[r2SCAN+rVV10] La4SiSe2S (P2/m): interband ε2 (0.5 eV) = 13, interband ε2 (0.75 eV) = 5.0, interband ε2 (1 eV) = 2.8, interband ε2 (1.25 eV) = 3.1, interband ε2 (1.5 eV) = 5.1, interband ε2 (2 eV) = 5.9
[r2SCAN+rVV10] orthorhombic Rb2LiCaCl5 (#36): volume = 28 Å³/atom
[r2SCAN+U] monoclinic Na2CuCoF6 (#14): volume = 12 Å³/atom
[r2SCAN+rVV10] trigonal RbCuGa2Br8 (#147): field gradient Vzz (Rb) = 0.006 ×10²¹ V/m², field gradient's asymmetry (Rb) = 0.00, quadrupole coupling size (Rb) = 0.019 MHz, highest NQR line (Rb) = 0.009 MHz, field gradient Vzz (Cu) = -0.62 ×10²¹ V/m², field gradient's asymmetry (Cu) = 0.00
[r2SCAN meta-GGA] orthorhombic Hf2ZrCo2Si3 (#63): volume = 15 Å³/atom
[r2SCAN meta-GGA] Ti4MnRh (P4/mmm): wavelength (dip in reflectance) = 410 nm, reflectance (dip in reflectance) = 50 %
[r2SCAN meta-GGA] Pd6Au5Ge (Immm): electrons per atom (filled shells, Ge 4p) = 2.6, band centre from the Fermi level (filled shells, Ge 4p) = -4.48 eV
[r2SCAN meta-GGA] orthorhombic NaCa2HgF8 (#47): distance to the next valence band of its spin = 0.11 eV
[r2SCAN meta-GGA] tetragonal AgB2O4 (#122): electron density of states mass = 10 m_e, effective density of conduction states at 300 K = 8e+20 per cm³, distance to the next conduction band of its spin = 0.12 eV, distance to the conduction bottom of the other spin = 0.02 eV, hole mass = 4.7 m_e, hole density of states mass = 3.8 m_e
[r2SCAN meta-GGA] tetragonal MgTi2Pt3 (#123): sizes of spin moments (with spin-orbit coupling, Ti) = 0.57 μB
[r2SCAN meta-GGA] dhcp Gd (P63/mmc): mean Bader basin volume (Gd) = 34.4 Å³
[r2SCAN meta-GGA] hexagonal La2RhCuGe2 (#187): wavelength (dip in reflectance) = 500 nm, reflectance (dip in reflectance) = 35 %